Compound  Symmetry  Functional  Static dielectric constant κ
cubic C4Si3Sn  P-43m  PBEsol  11.6
HfGeO4  Cmmm  PBE  21.9